| Crystal | Symmetry | Case | Theory | Remark | LTC at room temperature with the defect modelled solely by its mass difference ΔM [W m-1 K-1] |
|---|---|---|---|---|---|
| α-gallium(III) oxide | R-3c, rhombohedral | N substitutional on O, q = +5, N relaxed off-site to a vacancy–interstitial-like geometry, no electron–phonon scattering, defect density 1e20 cm⁻³, isotropic average | PBEsol (partly with r2SCAN force constants) + T-matrix and Boltzmann transport | the same calculation in r2SCAN missed its lab check on dopants that give free carriers | 15.2 |